a-SiO2 (4.1 OH/nm²), C atom (in C5H15N2Si; bonded to 3 H and Si) of the adsorbed product of the step O-H* + SiMe2(NMe2)2 → O-SiMe(NMe2)2* + CH4, 0.69 nm⁻² coverage
functional: r²SCAN ΔSCF on r²SCAN+rVV10 geometries
remark: its lab check passed, but had no case like this; one small patch, and a learned potential made the glass; the surface is metastable, as it has a lower form; the product may have lower forms
EB(C 1s) (adsorbate-free surface E_vac = 0, calibrated to one experimental line): 290.03 eV